Computed values

At the HSE06 level, the (11-20) trigonal AlGeO<sub>3</sub> surface in #162 (9.7 Å film) shows a calculated smallest valence-to-conduction band gap at the same k-point of 4.014 eV.
At the r2SCAN+rVV10 level, S<sub>Se</sub> in triclinic CoSeBr in #2 (1 in 12) shows a lattice constant a of 3.420 Å, a b-axis length of 6.129 Å, a unit-cell edge length c of 6.281 Å, a mean dopant-site bond length (CN = 3) of 2.203 Å and a change in cell volume per atom of -0.482 %.
According to PBEsol, tetragonal Hf<sub>4</sub>PdCu in #123 has a calculated bandgap energy of 0.00 eV.
At the HSE06 level, tetragonal V<sub>8</sub>Ru in #139 shows a N(E) within ~0.2 eV of E<sub>F</sub> of 0.930 states/eV per atom.
According to PET-OMat-S (machine-learned potential), the (001) tetragonal Sc<sub>5</sub>Sb<sub>4</sub>Te surface in #87 (8.7 Å film) has a surface energy per unit area of 0.47 J m-2.
At the r2SCAN level, the (100) tetragonal ZrNi<sub>2</sub>Cu surface in #139 (3.8 Å film) shows a surface energy per unit area of 2.10 J m-2.
At the HSE06+D3 level, monoclinic BiSbSe<sub>2</sub>Te in #11 shows a lattice constant a of 7.233 Å, a b-axis length of 4.150 Å, a unit-cell edge length c of 10.32 Å, a D<sub>calc</sub> of 6.790 g/cm³, a nearest-neighbor distance averaged over all atoms of 2.800 Å and a cell angle beta (conventional cell) of 103.2 deg.
At the N12 level, Na6AsPS8 in Pm (remark: doubtful) shows an electron effective mass of 2.35 m₀.
According to BEEF-vdW, neutral V<sub>Mo</sub> in orthorhombic TaW<sub>2</sub>Mo in #44 (36-atom cell) has a N(E) within ~0.4 eV of E<sub>F</sub> of 0.543 states/eV per atom.
According to LDA, Pd substituting for Cd in zinc-blende CdTe in F-43m (1 in 16) (remark: doubtful) has a substitutional energy of 1.30 eV.
According to MS-B86bl, the (10-10) trigonal Ti<sub>3</sub>Pd<sub>4</sub>In<sub>2</sub> surface in #164 (7.7 Å film) has a N(E) within ~0.2 eV of E<sub>F</sub> of 0.793 states/eV per atom, a spin polarisation of the electronic states near the Fermi level of 2.88 % and a maximum site-projected spin moment of 0.821 Bohr magnetons.
According to r2SCAN, the (11-20) surface of BaRhCu2 in R3m (8.6 Å film) has a N(E) within ~0.2 eV of E<sub>F</sub> of 0.504 states/eV per atom.
According to r2SCAN+rVV10, a two-dimensional structure of rhombohedral Ag<sub>2</sub>TcBr<sub>6</sub> in #148 (1 layer) has a nearest-neighbor distance averaged over all atoms of 2.575 Å, a geometric thickness (center to center of the outermost atoms) of 2.900 Å and a lattice constant a of 6.852 Å.
At the HSE06 level, Sc<sub>Y</sub> (10-fold site) in rhombohedral Y<sub>3</sub>Pd<sub>2</sub> in #148 (1 in 18) shows a substitutional energy of 0.06 eV.
At the HSE06 level, tetragonal Ti<sub>2</sub>AgAu<sub>3</sub>Ga<sub>2</sub> in #99 shows a ΔH<sub>f</sub> of -0.24 eV/atom.
According to PBEsol, the (10-10) hexagonal UHg<sub>2</sub> surface in #191 (4.4 Å film) has a surface energy per unit area of 1.09 J m-2.
At the PBEsol level, Sn substituting for Mg (8-fold site) in Mg4Ag3Ga in P4/mmm (1 in 16) (remark: doubtful) shows a N(E) within ~0.4 eV of E<sub>F</sub> of 0.322 states/eV per atom.
At the HSE06 level, monoclinic PdAu<sub>3</sub>Cu<sub>3</sub>Sn<sub>5</sub> in #8 shows a N(E) within ~0.4 eV of E<sub>F</sub> of 0.311 states/eV per atom.
At the r2SCAN level, monoclinic SrCaSn<sub>2</sub>Te<sub>4</sub> in #10 shows a lattice constant a of 7.932 Å, a b-axis length of 4.577 Å and a unit-cell edge length c of 7.989 Å.
At the AM05 level, neutral Ag<sub>Ni</sub> (site 3 of 3) in orthorhombic PtNi<sub>6</sub>AgAl<sub>8</sub> in #65 (32-atom cell, from the pure elements) (remark: doubtful: it includes the strain energy of another functional's geometry) shows a formation energy E<sub>f</sub> of 1.51 eV.
According to r2SCAN+D4, neutral Sr<sub>i</sub> in hexagonal Sr<sub>4</sub>Zn<sub>2</sub>AlSi<sub>5</sub> in #187 (36-atom cell, from the pure elements) has a formation energy E<sub>f</sub> of 2.48 eV.
At the PBEsol level, a neutral Y-on-In antisite in Y2ScInO in P4/mmm (30-atom cell, from the pure elements) shows a formation energy E<sub>f</sub> of 2.90 eV.
At the HSE06 level, the (010) monoclinic La<sub>6</sub>NSe<sub>3</sub>S<sub>2</sub> surface in #12 (12.3 Å film) (remark: doubtful: it includes the strain energy of another functional's geometry) shows a surface energy per unit area of 0.87 J m-2.
According to HSEsol, the (100) tetragonal LaCuAlSi<sub>2</sub> surface in #119 (8.1 Å film) (remark: doubtful: it includes the strain energy of another functional's geometry) has a surface energy per unit area of 1.23 J m-2.
At the r2SCAN-L level, Au<sub>Ru</sub> in rhombohedral SrRuIr<sub>2</sub>Ga<sub>4</sub> in #166 (1 in 4) (remark: doubtful: it includes the strain energy of another functional's geometry) shows a substitutional energy of 0.98 eV.
At the HSE06@PBE level, the (100) orthorhombic Zn<sub>2</sub>CdO<sub>3</sub> surface in #36 (10.1 Å film) shows a calculated smallest valence-to-conduction band gap at the same k-point of 2.358 eV.
At the LDA level, the (100) tetragonal ordered In<sub>0.25</sub>Ga<sub>0.75</sub>N surface in #121 (11.6 Å film) shows an ionization potential of 4.58 eV.
According to r2SCAN, tetragonal Sr<sub>3</sub>Ca<sub>4</sub>Zn in #123 has a volume of 42.6 Å³/atom.
At the HSE06 level, the (100) orthorhombic mercury(II) sulfide surface in #31 (9.6 Å film) shows an ionization potential of 5.97 eV. In the lab, HgS (phase not stated) shows an ionisation energy of 5.9 eV (photoelectric threshold).
According to SCAN+rVV10, Mn10B4GaGe in I422 (remark: doubtful: it includes the strain energy of another functional's geometry) has a Mn<sub>5</sub>B<sub>2</sub>Ga–Mn<sub>5</sub>B<sub>2</sub>Ge mixing energy (I4/mcm endmembers as reference) of -0.960 meV/atom.
According to PBEsol, cubic Mn<sub>23</sub>C<sub>6</sub> in #225 (remark: doubtful) has a N(E) within ~0.4 eV of E<sub>F</sub> of 1.107 states/eV per atom, a spin polarisation of the electronic states near the Fermi level of 7.10 % and a maximum site-projected spin moment of 1.833 Bohr magnetons.
According to PBEsol, the (010) monoclinic Sr<sub>2</sub>CdTeO<sub>6</sub> surface in #12 (11.5 Å film) has a surface energy per unit area of 0.97 J m-2.